DFT results

1. cubic Zr$_{3}$NaN$_{4}$ (Pm-3m): r²SCAN energy of formation -1.57 eV/atom
2. LiVSiO4 (Cmcm): r2SCAN+U energy of formation -2.77 eV/atom
3. Ba2ScO4 (I4/mmm): r²SCAN energy of formation -3.01 eV/atom
4. hexagonal Ba$_{3}$Te$_{2}$O$_{9}$ (P6$_{3}$/mmc): r²SCAN energy of formation -2.16 eV/atom
5. tetragonal PbZn$_{2}$SiP$_{4}$ (I-4): r²SCAN energy of formation -0.23 eV/atom
6. monoclinic LaAsP$_{4}$ (P2$_{1}$/m): r²SCAN energy of formation -0.67 eV/atom
7. rhombohedral Ta$_{15}$Ba$_{2}$O$_{32}$ (R-3): r²SCAN energy of formation -3.01 eV/atom
8. cubic Ti$_{3}$Sb: r²SCAN energy of formation -0.44 eV/atom
9. monoclinic Ga$_{2}$Fe$_{5}$Si (C2/m): r²SCAN energy of formation -0.06 eV/atom
10. tetragonal Pr$_{5}$Si$_{4}$ (P4$_{1}$2$_{1}$2): r²SCAN energy of formation -0.75 eV/atom
11. tetragonal ScCuBa$_{2}$O$_{4}$ (P4/mmm): r2SCAN+U+rVV10 energy of formation -2.88 eV/atom
12. V3Zn2 (I4/mmm): r²SCAN energy of formation -0.04 eV/atom
13. orthorhombic Ga$_{3}$YSrO$_{7}$ (Cmm2): r2SCAN+rVV10 energy of formation -2.71 eV/atom
14. monoclinic GaGe$_{3}$C$_{3}$N (Pm): r²SCAN energy of formation 0.17 eV/atom
15. Heusler AlNbCo$_{2}$ (Fm-3m): r²SCAN energy of formation -0.46 eV/atom
16. rhombohedral TaCuO$_{3}$ (R-3c): r2SCANh energy of formation -2.27 eV/atom